Calculations on a (01-12) slab of trigonal Co2Rh (P-3m1) with r2SCAN+rVV10 yield a surface energy σ of 2.56 J/m2.
With r2SCAN+rVV10, we obtain for the (100) surface of PdS2O7 (I4/m) a surface energy σ of 0.51 J/m2.
Calculations on the (211) surface of Al2AsP (I-42d) with r2SCAN yield a surface energy σ of 1.15 J/m2.
With r2SCAN, we obtain for a (10-14) slab of rhombohedral YIrW3O12 (R-3) (remark: perhaps lowered by a distortion) a surface energy σ of 0.74 J/m2.
With r2SCAN+rVV10, we obtain for a (11-20) slab of rhombohedral MnNb3Se8 (R3m) a surface energy σ of 1.16 J/m2.
Calculations on a (001) slab of orthorhombic TiFeAl (Cmcm) with PBEsol yield a surface energy σ of 2.09 J/m2.
Calculations on the (100) surface of LiInI4 (P21/c) with r2SCAN+rVV10 yield a surface energy σ of 0.15 J/m2.
Calculations on a (01-13) slab of trigonal LiBiSe2 (P3m1) with r2SCAN+rVV10 yield a surface energy σ of 0.40 J/m2.
With r2SCAN, we obtain for the (211) surface of Al2GeS (I-42d) a surface energy σ of 0.84 J/m2.
With r2SCAN, we obtain for a (100) slab of cattierite (CoS2) a surface energy σ of 0.52 J/m2.
Calculations on a (112) slab of tetragonal LaTiBi (P4/nmm) with r2SCAN yield a surface energy σ of 0.81 J/m2.
Calculations on a (101) slab of orthorhombic Cu4PdO5 (Cccm) with r2SCAN (remark: may be polar) yield a surface energy σ of 1.32 J/m2.
Calculations on a (21-30) slab of hexagonal Co2NiIr3 (P-62m) with r2SCAN yield a surface energy σ of 2.62 J/m2.
With PBEsol, we obtain for the (051) surface of CoSi2P3 (Imm2) (no spin) a surface energy σ of 0.82 J/m2.
Calculations on a (02-21) slab of rhombohedral Pb3Fe4O9 (R-3) with r2SCAN+U (remark: perhaps lowered by a distortion) yield a surface energy σ of 0.76 J/m2.
Calculations on a (3-1-21) slab of rhombohedral Fe3Pt4 (R3) with r2SCAN yield a surface energy σ of 1.75 J/m2.
Calculations on the (01-13) surface of Mg2ScTi2VN6 (P3m1) with PBEsol yield a surface energy σ of 1.48 J/m2.
Calculations on a (100) slab of orthorhombic Fe2Ge (Pbcm) with r2SCAN yield a surface energy σ of 1.05 J/m2.
With r2SCAN, we obtain for a (10-11) slab of WFe2 Laves phase a surface energy σ of 2.90 J/m2.
Calculations on a (110) slab of NaCl-type MgTe with r2SCAN+rVV10 yield a surface energy σ of 0.55 J/m2.
Calculations on a (01-11) slab of trigonal MnPd2 (P-3m1) with r2SCAN yield a surface energy σ of 1.38 J/m2.
With r2SCAN, we obtain for the (10-10) surface of Hf2Mn3Si (P63/mmc) a surface energy σ of 2.26 J/m2.
With r2SCAN, we obtain for a (111) slab of cubic LaMgCu4 (F-43m) a surface energy σ of 1.17 J/m2.
With r2SCAN+rVV10, we obtain for a (301) slab of cubic K2Sn2Se3 (P213) (remark: perhaps lowered by a distortion) a surface energy σ of 0.37 J/m2.
With r2SCAN+rVV10, we obtain for a (01-2) slab of triclinic ordered Sb2Se0.75S2.25 (P-1) a surface energy σ of 0.30 J/m2.
With r2SCAN, we obtain for a (10-2) slab of monoclinic Mo2O3 (P21/m) a surface energy σ of 1.37 J/m2.
With r2SCAN, we obtain for a (010) slab of monoclinic SrLaYHfO6 (P21) a surface energy σ of 1.30 J/m2.
Calculations on a (11-23) slab of rhombohedral LiMn3AlO8 (R-3m) with r2SCAN yield a surface energy σ of 1.44 J/m2.
With r2SCAN, we obtain for the (170) surface of Nb2WCoB3 (Cmcm) a surface energy σ of 3.52 J/m2.
With r2SCAN, we obtain for a (11-20) slab of hexagonal CoNiGe (P63/mmc) a surface energy σ of 1.31 J/m2.
Calculations on a (110) slab of tetragonal Ti6Al2N (I4/mmm) with r2SCAN yield a surface energy σ of 1.92 J/m2.
With r2SCAN+rVV10, we obtain for a (10-13) slab of trigonal InGeTe3 (P-31m) a surface energy σ of 0.24 J/m2.